Calculated properties

Formula  Space group  Theory  V/N [Å^3/atom]
monoclinic Fe3Ni2  C2/m  PBEsol  10.9